Computed values

Crystal, Space group, Method, Result
Nb2Cr4Si3C3, C2/c, r2SCAN, Vzz at the Nb nucleus -4.53 ×10²¹ V/m²; asymmetry parameter η of the Nb EFG tensor 0.28; absolute value of the nuclear quadrupole coupling constant of niobium 35.0 MHz; highest-frequency Nb NQR line 5.80 MHz
LiMnFeF6, P321, r2SCAN+U, rigidity modulus 30.2 GPa; Young's modulus E 79.3 GPa; Poisson ratio (ν) 0.31; D_calc 3.72 g/cm^3; bulk modulus under hydrostatic loading 69.9 GPa; universal elastic anisotropy index 0.48
RbBaNpS4, I4mm, r2SCAN+rVV10, net magnetization 0.0 μB per atom
Pd2Pt9Sb, P4/mmm, r2SCAN, ρλ along the worst axis 16.0 ×10⁻¹⁶ Ω m²